Simulation summary

| crystal | symmetry | case | functional | remark | result |
|---|---|---|---|---|---|
| Cu3Au-type Zn<sub>3</sub>Mn | - | - | SevenNet-l3i5 (machine-learned potential) | not the ground state | longitudinal speed of sound in a polycrystal 4.239 km/s; transverse speed of sound in a polycrystal 1.828 km/s; elastic Debye temperature 255.2 K |
| tetragonal Ag<sub>3</sub>Cl<sub>2</sub>Br | No. 139 | - | GFN1-xTB (tight binding) | - | bulk modulus 58 GPa |
| orthorhombic Re-Pt-Ga compound Re<sub>2</sub>PtGa | No. 47 | - | LDA | doubtful: it includes the strain energy of another functional's geometry | formation energy 0.15 eV per atom |
| IrPd3Si4 | P4mm | - | PBEsol | - | density of states within about 0.2 eV of the Fermi level 0.206 states/eV per atom |
| cubic ordered Ta<sub>0.5</sub>Nb<sub>0.5</sub>C | No. 227 | - | MACE-MPA-0 (machine-learned potential) | - | bulk modulus 361 GPa |
| B2 OsTi | - | - | PBEsol | - | density of states within about 0.2 eV of the Fermi level 0.197 states/eV per atom; mean Fermi velocity 7.504 10⁵ m/s; shear modulus (Hill average) 142.8 GPa; Young's modulus (Hill average) 364.2 GPa; elastic constant C11 500.1 GPa; elastic constant C12 155.5 GPa |
| tetragonal LuSbN<sub>2</sub>F<sub>2</sub> | No. 115 | - | PET-MAD-S 1.6 (machine-learned potential) | - | lowest optical phonon at the zone centre (negative if imaginary) 93.31 cm⁻¹ |
| rhombohedral Sn<sub>2</sub>PbSi (tin lead silicide) | No. 160 | - | PBEsol | - | formation energy 0.23 eV per atom |
| orthorhombic Be<sub>3</sub>CaO<sub>4</sub> (beryllium calcium oxide) | No. 38 | - | PBE | - | formation energy -2.46 eV per atom |
| rhombohedral PbSiSb<sub>2</sub> | No. 160 | under 2 GPa pressure | r2SCAN+rVV10 | - | density of states within about 0.2 eV of the Fermi level 0.356 states/eV per atom |
| 2H-SiC | - | starting from the wurtzite structure | WC | doubtful: it includes the strain energy of another functional's geometry | energy relative to the P63mc structure 3.34 meV/atom |
| Si2GeN4 | P21/m | +2% uniaxial strain along [010], other dimensions held | PBEsol | - | hole mass (harmonic mean over directions) 1.073 m_e; energy relative to the unstrained cell 6.502 meV/atom; uniaxial stress, positive in tension 9.213 GPa |